First-principles data

| formula | space group | functional | temperature derivative of thermal pressure in the a direction at 300 K [MPa/K] | thermal pressure coefficient along the b axis at 300 K [MPa/K] | thermal pressure coefficient along the c axis at 300 K [MPa/K] |
|---|---|---|---|---|---|
| ZnTa2O6 | Pbcn | r2SCAN | 3.3 | 2.9 | 3.8 |
| LaFeGe3 | I4mm | r2SCAN | 3.6 | 3.6 | 3.0 |